Sc4Rh3Sb3 [I-43d] was studied in r2SCAN, where its enthalpy of formation equals -0.97 eV/atom. hexagonal Hf3Ru3SiAs2 [#189] was studied in r2SCAN, where its enthalpy of formation equals -0.95 eV/atom. orthorhombic InPb4Bi [#38] was studied in r2SCAN, where its enthalpy of formation equals 0.04 eV/atom. triclinic Ag4CuI5 [#2] was studied in r2SCAN+rVV10, where its enthalpy of formation equals -0.24 eV/atom. Within r2SCAN, tetragonal Li2CuAlSi2 [#115] is found to have an enthalpy of formation of -0.06 eV/atom. Within r2SCAN+rVV10, VSbO3 [R-3] is found to have an enthalpy of formation of -2.08 eV/atom. tetragonal Co2Si3P [#115] was studied in r2SCAN, where its enthalpy of formation equals -0.37 eV/atom. Within r2SCAN, triclinic Li11Nb12O36 [#1] is found to have an enthalpy of formation of -2.75 eV/atom. rhombohedral Sb8Se3 [#166] was studied in r2SCAN+D4, where its enthalpy of formation equals -0.11 eV/atom. Within r2SCAN, Mg4Sc2Zr3N9 [Immm] is found to have an enthalpy of formation of -1.58 eV/atom. Within r2SCAN+rVV10, orthorhombic Au2MoO4 [#21] is found to have an enthalpy of formation of -1.08 eV/atom. orthorhombic BiZrNbO6 [#33] was studied in HSEsol, where its enthalpy of formation equals -2.66 eV/atom. rhombohedral CaSi4C4 [#166] was studied in r2SCAN, where its enthalpy of formation equals -0.24 eV/atom. Within PBE0, orthorhombic PF3 [#62] is found to have an enthalpy of formation of -2.47 eV/atom. Within r2SCAN, BeGa2GeN4 [I-42m] is found to have an enthalpy of formation of -0.68 eV/atom. monoclinic (NH3OH)N5·2H2O [#14] was studied in HSE06+D3, where its enthalpy of formation equals -0.40 eV/atom. Within r2SCAN+rVV10, orthorhombic CsYZnS3 [#63] is found to have an enthalpy of formation of -1.80 eV/atom. monoclinic Y2Co3Al9 [#15] was studied in r2SCAN, where its enthalpy of formation equals -0.53 eV/atom. orthorhombic CuFeO(PO4) [#62] was studied in r2SCAN+U, where its enthalpy of formation equals -1.87 eV/atom. Within HSE06, rhombohedral ordered Hg0.5Cd0.5CO3 [#148] is found to have an enthalpy of formation of -1.20 eV/atom. Within r2SCAN, orthorhombic BaPbSi [#31] is found to have an enthalpy of formation of -0.50 eV/atom. Within r2SCANh, triclinic Ca2CuWO6 [#2] is found to have an enthalpy of formation of -2.52 eV/atom. tetragonal TeO [#131] was studied in HSE06, where its enthalpy of formation equals -0.02 eV/atom. Within r2SCAN, trigonal MgBe7O8 [#156] is found to have an enthalpy of formation of -2.90 eV/atom. Within HSE06, orthorhombic Sr3Bi2S5F2 [#44] is found to have an enthalpy of formation of -1.94 eV/atom. Within r2SCAN+U, tetragonal K4BaCu2O4 [#92] (spin-unpolarized) is found to have an enthalpy of formation of -1.44 eV/atom. Within r2SCAN+rVV10, cubic BeIn6As4Se4 [#216] is found to have an enthalpy of formation of -0.53 eV/atom. Ca3AgHClF3 [Imm2] was studied in r2SCAN, where its enthalpy of formation equals -2.63 eV/atom. orthorhombic SiO(SO3) [#62] was studied in r2SCAN+rVV10, where its enthalpy of formation equals -1.97 eV/atom. Within r2SCAN, monoclinic Mg2AlO2(BO3) [#10] is found to have an enthalpy of formation of -2.95 eV/atom. orthorhombic Rb2CdGe [#63] was studied in r2SCAN, where its enthalpy of formation equals -0.19 eV/atom. Within r2SCAN, tetragonal Sc4CON2 [#123] is found to have an enthalpy of formation of -2.10 eV/atom.